First-principles data

| Formula | Symmetry | System | Theory | Remark | Result |
|---|---|---|---|---|---|
| Ar at the coincidence interface of Mo(001) with TiN(001) | - | one solute atom per 0.79 nm², matched at 8:9 surface cells, rotated by 45°, TiN strained by -0.7% and -0.7% | DFT (r2SCAN) | this method missed its lab check; an idealized interface, with no sites tried inside the TiN; a lower, rearranged form isn't counted | effect of solute on work of separation, per solute atom, Rice-Wang (positive = cohesion-enhancing, negative = embrittling), Mo-side fracture surface carrying the solute -4.79 eV; change in the Griffith work of interfacial separation due to the solute (solute on the Mo fracture surface) -0.97 J/m² |
| a-In-Ga-O (cation ratio In:Ga = 1:2) | - | O atom (bonded to 2 In and 2 Ga; to 1 In and 2 Ga without the defect; 3.46 Å from the defect) at interstitial H (charge -1; as a hydroxyl; nearest metals Ga at 2.4 Å, Ga at 2.4 Å, Ga at 2.5 Å, In at 2.6 Å and Ga at 3.1 Å) | LAK on r2SCAN geometries | such values missed their lab check; a learned potential made the glass; metals trap two of the electrons, and in HSE06 such forms are almost never as stable as charge +1; includes a lasting rearrangement of the glass | electric quadrupole coupling constant C_Q of the O-17 nucleus 3.03 MHz |
| amorphous GeO<sub>2</sub> network | - | one Ar atom, at one cell's bottleneck, in a ring of 11 Ge and 11 O atoms, centred 1.79 Å from the nearest atom of the undisturbed glass, closest contact Ar to O 2.65 Å | rev-vdW-DF2 on r2SCAN+rVV10 geometries | not checked against measurements; a learned potential made the glass | overall permeation barrier along the optimal minimum-energy path (MEP) through the glass, referenced to the isolated gas species 1.76 eV; E<sub>a</sub> for diffusion (highest transition state on the easiest route through the glass vs. the most stable site) 1.91 eV |
| hydroxylated hexagonal La2O3(0001), with 10.0 OH per nm² | - | C atom (bonded to H, O and 2 C) of intact adsorbed iPrOH, coverage 0.83 per nm² | r2SCAN ΔSCF on r2SCAN+rVV10 geometries | its lab check passed, but had no case like this; one of several forms of this termination; the surface is metastable, as it has a lower form; a little less sure, as it converged slowly | C 1s core ionization energy (relative to the vacuum level of the surface with no adsorbate, calibrated using one experimental peak) 290.82 eV |
| C adatom on Si-terminated tetragonal WSi<sub>2</sub>(112) at a CO precoverage of 9.6 nm⁻² | - | 1.24 nm² surface supercell | rev-vdW-DF2 | the surface itself rearranges; the layer rearranges into a lower form than its reference; an adsorbed state may be short-lived; the layer has a lower arrangement that the search missed; the search may have missed a lower arrangement of the layer; may include a further rebuilding of the surface; the layer is metastable | minimum bond length from adsorbed-species carbon to surface silicon 1.80 Å |
| the gas-phase addition MoO2Br2 + HBr → MoO(OH)Br3 | - | - | PBE0-D3(BJ)//ωB97X-D3(BJ) | not checked against measurements | ΔH<sub>rxn</sub> at 298 K -3.4 kJ/mol |
| In_As near the HfO<sub>2</sub>/In-terminated InAs(001) interface | - | 5.0 Å into the InAs from interface 2, the lower cation-terminated (001) face of InAs against HfO2, at a site bonded to 4 In | TASK | one site in one model; one charge is only metastable; includes a wider rearrangement of the stack; the same calculation in HSE06 missed its lab check | +3/+2 trap level above the InAs valence band edge -0.44 eV |
| Mo<sub>3</sub>Al | Pm-3n | free-standing 1.18 nm thick (100) film, 9 atomic layers thick, with two Al/Mo-terminated surfaces | RPBE on rescaled r2SCAN geometries | this method missed its lab check on elements' work functions | workfunction ϕ 4.48 eV |
| ordered Hf<sub>0.5</sub>Zr<sub>0.5</sub>O<sub>2</sub> | Pc | complex of a vacant Hf site and W substituting for Hf (VHf–WHf), polar orthorhombic phase, Hf and Zr in alternate (001) planes, charge -1, spin 1/2, about C1 symmetry, nucleus: Hf with 7 O at 2.02 to 2.29 Å, 3.26 Å from the atom with the most spin | hybrid DFT (HSE06) | this charge is never the stable one; the isotropic part lacks core polarization | ¹⁷⁷Hf HFC principal value A<sub>ii</sub> (lowest in magnitude) -2.51 MHz; ¹⁷⁷Hf A-tensor eigenvalue of intermediate magnitude -2.64 MHz; largest-magnitude principal value of the ¹⁷⁷Hf hyperfine tensor -2.95 MHz |
| c-BP | - | W substituting for B (WB), uncharged, spin magnetic moment 1 μ<sub>B</sub> | hybrid DFT (HSE06) | rough, as its electronic state depends on the k-points | nearest-neighbor W–P distance (4 P atoms) 2.23 Å |
| second intermediate in the aqueous cleavage of the Si-O bond of Si(OH)2F-OH by HF with HCl | - | 3 further explicit waters, etchant at 1 mol/L, its parts already together, associative path; at this point: adduct | B3LYP-D4/C-PCM | - | d(Si–O) for the bond to the leaving group 1.859 Å |
| SiMe3Cl adsorbed on hydroxylated α-Al2O3(1-102), with 4.1 terminal OH and 4.1 bridging OH per nm² | - | coverage 0.82 per nm², reacted: split into SiC3H9 (on O) and Cl (on Al), 1 Si-Cl bond opened | RPBE-D3//r2SCAN+rVV10 | not checked against measurements; other products may be lower | E<sub>ads</sub> for reactive adsorption from the gas phase (negative if exothermic) -1.52 eV |
| 4H-SiC | - | complex of a H interstitial and Ge substituting for Si (H<sub>i</sub>–Ge<sub>Si</sub>), k-type Si site, M = 0 μB (q = +1), M = 1 μB (q = 0), metastable structure at q = +1 | r2SCAN + one-dimensional multiphonon theory with HSE06 coupling | a lower electronic state was found; one charge is never the lowest (negative U); one vibration describes it poorly; from an extrapolated curve; other routes probably dominate; such values missed their lab check badly, and real capture can be far faster | direct nonradiative multiphonon electron capture cross section at T = 300 K, initial charge state +1 5.4e-17 cm² |
| GeH<sub>4</sub> on Si(111) whose top Si atoms each carry one Cl | - | molecular adsorption, coverage 0.87 nm⁻² | r2SCAN+rVV10 | - | shortest nonbonded distance from Ge of the adsorbed species to Cl of the substrate surface 3.94 Å; largest adsorption-induced change in Ge-H bond length 0.002 Å |
| beta-Si<sub>3</sub>N<sub>4</sub> | - | complex of Si on the N site and Mg substituting for Si (SiN–MgSi), charge -2, spin 1/2, on the N site with 3 Si at a mean 1.74 Å, about Cs symmetry, nucleus: N with 2 Si at 1.64 to 1.65 Å and 1 Mg at 1.89 Å, 3.68 Å from the atom with the most spin | r2SCAN on HSE06 geometries | in a test radical the isotropic part was over 25% off the all-electron value | a<sub>iso</sub>(¹⁴N) 5.25 MHz; ¹⁴N dipolar HFCC A<sub>dip</sub> (A∥ = A<sub>iso</sub> + 2A_dip) 0.77 MHz |
| diamond (C) | - | substitutional Au atom (AuC), N↑ − N↓ equivalent to 2 μB at q = -1 and 1 μB at q = -2 | r2SCAN + one-dimensional multiphonon theory with HSE06 coupling | the carrier changes its orbital on the way; from an extrapolated curve; other routes probably dominate; such values missed their lab check badly, and real capture can be far faster | direct nonradiative multiphonon electron capture cross section at T = 300 K, initial charge state -1 1.4e-19 cm² |
| h-BN | - | complex of Si substituting for B and Al substituting for B (SiB–AlB), at the measured lattice, charge -1, atom: Si with 3 N at 1.72 to 1.76 Å and 1 B at 2.13 Å, part of the defect | HSE06 ΔSCF on r2SCAN geometries | such values missed their lab check; the frozen core may make Si's shifts 10 to 20% too large | Si 2p BE shift referenced to the silicon-on-boron defect with charge +1 -3.74 eV |
| H2O adsorbed on Mo(110) precovered with 1.1 PhMe per nm² | - | 1.75 nm² surface supercell | optB88-vdW//rev-vdW-DF2 | the same calculation in rev-vdW-DF2 missed its lab check on clean surfaces | ΔE<sub>ads</sub> (negative for stable adsorption) -0.64 eV |
| α-cristobalite SiO<sub>2</sub>(101) surface with 4.9 single silanol groups per nm² | - | band of the O-H stretch of OH bonded to Si (one mode per cell) at the reacting site before the step In-O-H* + HfCl4 → In-O-HfCl3* + HCl (earlier: InMe3 binds at O-H and loses Me as CH4, then H2O replaces the grafted group's Me with OH, releasing CH4 (twice)), 1.6 nm² supercell | r2SCAN+rVV10 | not checked against measurements | IR intensity per cell with the field normal to the surface 4.3 km/mol |
| RhAl | Pm-3m | Br interstitial (Br<sub>i</sub>), most favorable position, Br surrounded by 2 Al and 4 Rh atoms | DFT (r2SCAN) | - | net Bader charge of bromine -0.82 e; bromine atomic volume V from Bader partitioning 16.4 Å3 |
| amorphous In-Ga-Zn oxide (In:Ga:Zn = 4:1:1) | - | Zn atom (bonded to 4 O; to 5 O without the defect; 2.50 Å from the defect) at an O vacancy (charge 0; the missing O was bonded to 3 In and 2 Zn; nearest metals In at 1.5 Å, In at 2.3 Å, In at 2.4 Å, Zn at 2.4 Å and Zn at 2.5 Å) | LAK on r2SCAN geometries | such values missed their lab check; a learned potential made the glass | ⁶⁷Zn NQCC (C_Q) 16.4 MHz |
| first transition state in the aqueous oxidation of the Si-Si bond of SiH(OSiH3)(SiH3)-SiH3 (a cluster model of silicon's native oxide) by H2SO5 | - | 3 further explicit waters, etchant at 1 mol/L, its parts already together, multistep oxidation; at this point: Si-O forms and H transfer | B3LYP-D4/C-PCM | - | internuclear distance of the scissile Si–Si bond to the leaving group 2.346 Å; imaginary-mode frequency ν<sub>i</sub> (magnitude) 118 1/cm; Si-O distance (forming bond) 2.358 Å; attack angle relative to the bond to the leaving group 77 ° |
| rhombohedral LaAlO<sub>3</sub> | - | Pd substituting for Al (PdAl) | DD-RSH-CAM | - | nearest-neighbor Pd-O distance (charge state -3) 2.06 Å; displacement of Pd from the lattice site in charge state -3 0.99 Å |
| gas-phase oxygen transfer Ir(C2H4)(acac) + N2O → IrO(C2H4)(acac) + N2 | - | acac: acetylacetonate | transition-state theory with Eckart tunneling on ωB97M-V//ωB97X-D3(BJ) | this method missed its lab check on rates; spin-contaminated; needs a change of spin, so may be far slower; strong spin-orbit coupling is left out; a far lower saddle may exist | log₁₀ k<sub>∞</sub> at 100 °C (singlet PES, k<sub>∞</sub> in cm³ molec⁻¹ s⁻¹) -14.1; log₁₀ k<sub>∞</sub> at 200 °C (singlet PES, k<sub>∞</sub> in cm³ molec⁻¹ s⁻¹) -14.0; log₁₀ k<sub>∞</sub> at 300 °C (singlet PES, k<sub>∞</sub> in cm³ molec⁻¹ s⁻¹) -13.9; log₁₀ k<sub>∞</sub> at 400 °C (singlet PES, k<sub>∞</sub> in cm³ molec⁻¹ s⁻¹) -13.8 |